[optB88-vdW//r2SCAN+rVV10] bare (110) face of molybdenum, reaction Mo(CO)6 → Mo(CO)5* + CO* at a full inhibitor layer of N,N-dimethylaniline (bound by PhNMe2 → C8H10N* + ½ H2; 2.0 per nm²), less one molecule per cell,, surface cell area 1.54 nm² (remark: not checked against measurements; an unconfirmed saddle): ΔETS (vs. separated reactants) = -4.49 eV, activation energy from the adsorbed state = 0.31 eV, transition-state destabilization by the inhibitor (positive if raised), inhibited minus uninhibited surface at their respective best sites = -0.18 eV
[r2SCAN+rVV10] bare cubic TaN(100), distorted, reaction Hf(NMe2)4 → Hf(NMe2)3* + NMe2* (Hf(NMe2)4 = tetrakis(dimethylamido)hafnium) at a full inhibitor layer of (dimethylamino)trimethylsilane (bound by SiMe3(NMe2) → SiC5H14N* + ½ H2; 1.9 per nm²), 1.54 nm² cell (remark: not checked against measurements; its electronic state is in doubt; the ideal slab's distortion is peculiar to this cell; the top is only an upper limit; the top may be a constrained point on the way into the layer; the top of the way in, as none of the reaction's own was located): ΔETS (vs. separated reactants) = -0.55 eV, transition-state destabilization by the inhibitor (positive if raised), inhibited minus uninhibited surface at their respective best sites = 2.78 eV